- amorphous HfO2 with 6.7 OH/nm², reaction Hf(NO3)4 → Hf(NO3)3* + NO3* at a full inhibitor layer of (dimethylamino)trimethylsilane (bound by SiMe3(NMe2) + H* → SiC3H9* + C2H7N; 2.5 per nm²), simulation cell cross-section 1.19 nm²: rev-vdW-DF2//r2SCAN+rVV10 (remark: not checked against measurements; one patch of a glass that a learned potential made) adsorbed-product state energy with respect to the isolated reactants -0.41 eV